Computed values

Compound, Space group, Case, Functional, Density of states within about 0.2 eV of the Fermi level [states/eV per atom], Energy relative to the unstrained cell [meV/atom], "Mean in-plane stress, positive in tension [GPa]"
MgPd5, Cmmm, +2.4% biaxial strain in the (001) plane, r2SCAN+SOC, 0.989, 6.688, 2.444